Computed values

## free-standing defect-free graphene with one Cr adatom, at 4% biaxial tensile strain, where it lands
r2SCAN+rVV10 results
remark: the spin state depends on the k-mesh
Hirshfeld spin moment of Cr: 5.25 Bohr magnetons
spin moment of the whole cell (N↑ − N↓): 5.93 Bohr magnetons

## one Cr atom on free-standing 1L 1H-MoS2 with a 21.8°-misoriented 5-7 tilt boundary with Mo-Mo bonds, at the transition state for passing through
r2SCAN+rVV10 results
remark: the spin state depends on the k-mesh
Hirshfeld spin moment of Cr: 2.02 Bohr magnetons
spin moment of the whole cell (N↑ − N↓): 0 Bohr magnetons

## one Cr atom on a free-standing pristine HfSe2 monolayer with the octahedral 1T structure, at the transition state for passing through
r2SCAN+rVV10 results
remark: the spin state depends on the k-mesh
Hirshfeld spin moment of Cr: 3.83 Bohr magnetons
spin moment of the whole cell (N↑ − N↓): 4 Bohr magnetons

## Fe (Im-3m), Cr_Fe at the 1/2⟨111⟩ edge dislocation, Burgers vector 1/2⟨111⟩, line along ⟨112⟩, glide plane (110), one defect per 7.0 Å of line
RPBE results
remark: functionals differ widely in iron
Hirshfeld-projected atomic moment of chromium at the dislocation core: 2.68 Bohr magnetons

## isolated Cr atom on substrate-free 1T-TiS2 single layer with a cross-layer S vacancy pair on nearest-neighbour top and bottom sites, at its deepest site
r2SCAN+rVV10 results
remark: the spin state depends on the k-mesh; a lower state that displaces an atom of the sheet isn't counted; a site away from the opening is lower
Hirshfeld spin moment of Cr: 4.03 Bohr magnetons
spin moment of the whole cell (N↑ − N↓): 5 Bohr magnetons

## one Cr atom on free-standing pristine monolayer 1T-HfS2, at the transition state for passing through
r2SCAN+rVV10 results
remark: the spin state depends on the k-mesh
Hirshfeld spin moment of Cr: 2.56 Bohr magnetons
spin moment of the whole cell (N↑ − N↓): 2 Bohr magnetons